* wurtzite AlN in P63mc, N on Al's site, charge -1, spin 1/2, about Cs symmetry, nucleus: Al with 4 N at 1.87 to 2.06 Å, 3.12 Å from the atom with the most spin, mean of 2 alike: HSE (remark: the isotropic part lacks core polarization) ²⁷Al isotropic hyperfine coupling constant 27.2 MHz, ²⁷Al anisotropic hyperfine constant b (A∥ = a + 2b) 2.57 MHz